Calculated properties

1. BaZnAsF in P4/nmm, point defect Vac_Zn^0, supercell of 32 atoms: DFT (PBEsol) (remark: doubtful: the moment doesn't fit the electron count, so bands are partly filled on this k-mesh) calculated largest spacing between adjacent energy levels near the Fermi level 0.448 eV, calculated energy gap between occupied and unoccupied states 0.000 eV